Computed values

Zn4P2BrCl in I-4 / PBEsol / computed E_gap: 1.7 eV
V2MoSe6 in P1, P1-ordered / LDA (remark: doubtful: it includes the strain energy of another functional's geometry) / energy relative to the ordered C2/m structure: 8.805 meV atom⁻¹
Pd7Al3 in C2/m, -0.8% equibiaxial strain in (010) / r2SCAN / maximum first-shell bond length around aluminum: 3.083 angstrom / strain perpendicular to the (010) plane: 0.930 %
Sr4In2Cu6Sn3Ge5 in Fmm2 / PBEsol / formation enthalpy: -0.4 eV/atom